Hf3VS4Se4 [Pm], P substituting for Se (site 3 of 4), 12.5% P | PBEsol+DMFT | largest lasting moment of a d shell in the paramagnet 0.671 μB | largest instantaneous moment of a d shell 1.869 μB
silicon(110) surface [C2/m, no. 12], 10.8 Å film, hydrogen-capped | r2SCAN+rVV10 | calculated smallest direct gap 2.338 eV [experiment: bulk Si (Fd-3m): smallest direct gap 3.48 eV]
In₂Ga₄Te₃S₃, nanosheet | PBEsol+D3 (remark: doubtful) | electron affinity 4.25 eV
Rh₂ZnB(110) surface [Cmcm, no. 63], 5.6 Å film | HISS | calculated band gap 0.00 eV
LaNi₄Cu [P6̄m2, no. 187] | r²SCAN | lattice constant a 5.002 Å | lattice constant c 3.935 Å
Rh₂MoO₆(001) surface [P4₂/mnm, no. 136], 9.0 Å film | HISS (remark: doubtful) | calculated smallest direct gap 1.167 eV
FrPbBi(010) surface [Imm2, no. 44], 10.8 Å film | optPBE-vdW | surface energy 0.26 J/m2
Zr₃SeS [Cmcm, no. 63] | OFR2 (remark: doubtful: it includes the strain energy of another functional's geometry) | energy of mixing from Zr3Se2 and Zr3S2 in the I4/mmm structure 14.88 meV/atom